Calculated properties

Compound, Space group, Case, Method, Remark, Result
gas-phase reaction AlH2Me → AlH + CH4, -, -, CCSD(T)//PBE0-D3(BJ), not checked against measurements, enthalpy of reaction at 298 K 106.0 kJ/mol
α-alumina, R-3c, "Cl_O–H_i center, charge +2, atom: O with 1 H at 0.99 Å and 3 Al at 1.86 to 2.10 Å, 1.0 Å from the defect", PBEsol ΔSCF on r2SCAN geometries, such values missed their lab check, ΔEB(O 1s) relative to the perfect crystal 2.14 eV
electron-impact ion-pair formation from gas-phase AlH2Br giving AlHBr⁺ and H⁻, -, -, r2SCAN-D4//ωB97X-D3(BJ), not checked against measurements, thermodynamic threshold energy at 0 K 10.13 eV
reaction (Cp)* → cyclo[CCHCHCHCH]* + H* on Si-terminated IrSi(011) (axes b < a < c), -, -, RPBE//rev-vdW-DF2, not checked against measurements, ΔE of reaction with adsorbates at infinite separation 0.39 eV
freestanding anatase-phase (I41/amd) TiO2 nanosheet with (001) faces and 6 cation layers, -, "2×2 cell, with 1 × (O replaced by 2 F) on each face per 57 Å² cell", r2SCAN+rVV10, not checked against measurements; the k-mesh can miss a band edge, Eea relative to the bulk conduction-band edge (mean of both sides) 5.45 eV
"SiO2(101) (α-cristobalite, 4.9 single silanols/nm²)", -, "band of the rock of CH3 bonded to O (2 modes per cell) at the reacting site after the step O-H* + Hf(MeCp)2Me(OMe) → O-Hf(MeCp)2(OMe)* + CH4, 1.6 nm² cell", GGA-PBEsol, not checked against measurements; the product may have lower forms, infrared intensity per cell for polarization perpendicular to the surface 0.5 km/mol
gaseous NbO(OH), -, name: hydroxooxoniobium, ωB97M-V//ωB97X-D3(BJ), a ground state's spin is unsure; spin-contaminated, energy change of the anion on relaxation from the neutral geometry -0.13 eV
Mn_i (intralayer) in free-standing monolayer 2H-WSe2, -, -, HSE, the same atoms are lower as another defect; such values missed their lab check, charge-state transition level (+1/0) referenced to the VBM 0.53 eV; charge-state transition level (+1/0) under the CBM 1.55 eV; absolute (+1/0) transition level (vacuum level = 0) -4.94 eV; charge-state transition level (0/-1) referenced to the VBM 1.75 eV; charge-state transition level (0/-1) under the CBM 0.33 eV; absolute (0/-1) transition level (vacuum level = 0) -3.72 eV
N on O's site in amorphous In-Ga-Zn oxide (In:Ga:Zn = 3:1:1), -, "at an O site originally bonded to Ga at 1.86 Å, Zn at 2.06 Å, In at 2.34 Å, In at 2.48 Å, Fermi level at the conduction band minimum, against ½N2 and ½O2", HISS, "a learned potential made the glass; not checked against measurements, and a related check on crystals missed; a single hole may be bound too weakly; one site in one model", formation energy in charge state 0 4.76 eV
step in which adsorbed Rh(C2H5)(PF3)2 and adsorbed H react to give adsorbed Rh(PF3)2 and adsorbed C2H6 on Rh(111), -, -, r2SCAN+rVV10//rev-vdW-DF2, the same calculation in rev-vdW-DF2 missed its lab check; the slab's lower magnetic state isn't used, activation energy Ea (reference: reactants adsorbed separately) 0.84 eV
"GaN(0001), with three F for every four top Ga atoms", -, surface N atom (bonded to 4 Ga; 2.3 Å below the surface's top heavy atom; one of 7 alike), r2SCAN ΔSCF on r2SCAN+rVV10 geometries, "its lab check passed, but had no case like this; the slab has an unscreened polarization field; the slab's own field lowers the top's lines by roughly 0.2 eV against the substrate's", ΔBE(N 1s) vs. the substrate peak 0.05 eV; initial-state contribution to the N 1s core-level shift relative to the substrate peak 0.07 eV
"Pca2₁ HfO2 with 3.12% Ba on cation sites, compensated by vacancies on 1.56% of O sites", -, "clamped to the polar phase's (111) plane at +2% biaxial strain, in its own lowest orientation, one quasi-random Hf31BaO63 cell", r2SCAN+rVV10, not checked against measurements, minimum pseudocubic lattice parameter 5.062 Å; median of the three pseudocubic lattice parameters 5.101 Å; longest pseudocubic lattice parameter 5.301 Å
O vacancy that has trapped two H in amorphous Ga–Zn oxide of composition Ga:Zn = 1:2, -, -, DD-PBE0, a learned potential made the glass; not checked against measurements, "spread (1σ) of the +2/0 defect transition level over sites 0.33 eV; transition energy E(+2/0), standard deviation over sites, after any downhill jump in each charge state 0.31 eV"
dissociation of BO2 into BO and O in the gas phase, -, -, ωB97M-V//ωB97X-D3(BJ), not checked against measurements, "bond strength (BDE, 0 K) 5.67 eV"
Au_2 cluster adsorbed on bare tetragonal W2N(001) adopting the β-Mo2N structure, -, lowest flat-lying form, GGA-PBEsol, "the surface is metastable, as it has a lower form", minimum Au–Au distance within the cluster 2.70 Å; shortest interatomic distance to W in the surface 2.69 Å; Q_Bader of the cluster -0.82 e; net spin magnetization of the cluster by Hirshfeld partitioning 0.0 μ_B; cluster adhesion energy referenced to the unrelaxed gas-phase cluster in its supported shape (positive means bound) 4.74 eV
the reaction SiHOC(CH3)(CHC(CH3)(O))* → SiOC(CH3)(CHC(CH3)(O))* + H* on Mo(110), -, -, harmonic transition-state theory on rev-vdW-DF2, this method missed its lab check on barriers, "base-10 logarithm of the forward reaction rate constant in s⁻¹ at 200 °C 9.9; base-10 logarithm of the forward reaction rate constant in s⁻¹ at 300 °C 10.4; base-10 logarithm of the forward reaction rate constant in s⁻¹ at 400 °C 10.8; log10 kb (s⁻¹ per site, unit coverages) at 300 °C 8.5"
EtSH adsorbed on bare β-Si3N4(0001), -, "coverage 0.67 per nm², reacted: split into C2H5S (on N and Si) and H (on Si), 1 S-H bond opened", r2SCAN+rVV10, "not checked against measurements; the surface is metastable, as it has a lower form; other products may be lower", reactive adsorption energy E_ads vs. gas-phase adsorbate (more negative = stronger binding) -3.31 eV
gas-phase reaction ZnCl(NH2) → Zn(NH2) + Cl, -, -, CCSD(T)//PBE0-D3(BJ), -, "bond dissociation enthalpy, ΔH_298 451.4 kJ/mol"
wurtzite AlN with Zn on 16.7% of the cation sites and Si on 16.7% of the cation sites, -, "stress-free, one quasi-random Al32Zn8Si8N48 cell", HSE, -, vL along c at constant D 10.27 km s⁻¹
decomposition of gaseous FSO3H⁻ (loosely associated fragments) into neutral SO2(OH) and the F⁻ anion, -, parent molecule: fluorosulfonic acid, ωB97M-V//ωB97X-D3(BJ), not checked against measurements, dissociation energy at 0 K 3.34 eV
model 4 of SiO2 on polar 4H-SiC surfaces, -, C atom (bonded to 1 C at 1.65 Å and 3 Si at 1.89 to 1.94 Å; 1.1 Å from the defect's centre; 1.3 Å into the 4H-SiC from the interface at the Si face (0001) of 4H-SiC) at a regular C-C bond with added H (charge +1; 0.2 Å into the 4H-SiC from the interface at the Si face (0001) of 4H-SiC) in a stack, HSE06 ΔSCF, atoms' shifts narrowly missed their lab check; one small model of the interface; the passivant doesn't stay bonded at the defect, C 1s XPS peak shift toward higher binding energy relative to the mean line inside defect-free 4H-SiC 1.40 eV
amorphous InGaZnO4 (a-InGaZnO4), -, "O atom (bonded to 1 In and 2 Ga; 2.83 Å from the defect) at an O vacancy holding two H (charge +2; as one H on metal and a hydroxyl; the missing O was bonded to 2 Ga and 1 Zn; nearest metals Ga at 1.8 Å, Ga at 1.9 Å, Zn at 2.5 Å, Zn at 3.9 Å and Ga at 3.9 Å)", r²SCAN, such values missed their lab check; a learned potential made the glass, ¹⁷O quadrupole coupling constant (C_Q) 6.45 MHz; quadrupole asymmetry parameter η 0.32
adsorbate-free Cu (111) facet, -, "O atom (bonded to 3 Cu of the surface) of the adsorbed product of the step RuO4 → RuO3* + O*, coverage 1.14 per nm²", r2SCAN on r2SCAN+rVV10 geometries, the product may have lower forms, ground-state partial charge on O from Bader analysis -0.96 e; q_Bader(O) with the core hole (hole charge included) -0.72 e; adsorbate's uptake of Bader electrons in response to core ionisation (overstates the charge transfer) 0.79
amorphous HfO2 surface with OH at an areal density of 6.7 nm⁻², -, "surface O atom (bonded to Hf, and to Si of the adsorbate; accepting an H bond from O; 1.1 Å below the adsorbate-free surface's top heavy atom) beside reacted SiCl4 (split into Cl3Si (on O) and Cl (on Hf)), coverage 0.84 per nm²", PBEsol ΔSCF on r2SCAN+rVV10 geometries, "its lab check passed, but had no case like this; one small patch, and a learned potential made the glass; other products may be lower", BE(O 1s) relative to E_vac of the surface prior to adsorption (single-line experimental calibration) 536.14 eV; ΔBE(O 1s) vs. the substrate peak 1.63 eV